First-principles data

At the harmonic transition-state theory on r2SCAN+rVV10//rev-vdW-DF2 level, Ru(CO)_ads → Ru_ads + CO_ads on ruthenium (0001) (remark: the same calculation in rev-vdW-DF2 missed its lab check on barriers) shows a log10 kf(200 °C) in s⁻¹ of 9.9, a log10 kf(300 °C) in s⁻¹ of 10.5, a log10 kf(400 °C) in s⁻¹ of 10.8 and a log₁₀(k_−1/s⁻¹), reverse step, per site with θ = 1 for each reacting adsorbate, T = 300 °C of 8.3.
At the harmonic transition-state theory on RPBE//rev-vdW-DF2 level, H loss from cyclo[CH2CH2CH2CHCH]* to the surface, giving cyclo[CH2CH2CHCHCH]* + H*, on Mo(111) shows a log10 kf(200 °C) in s⁻¹ of 10.0, a log10 kf(300 °C) in s⁻¹ of 10.5, a log10 kf(400 °C) in s⁻¹ of 10.9, a log₁₀(k_−1/s⁻¹), reverse step, per site with θ = 1 for each reacting adsorbate, T = 300 °C of 8.5 and a log10 of the probability of reaction per surface impingement from the gas at 300 °C of -3.3.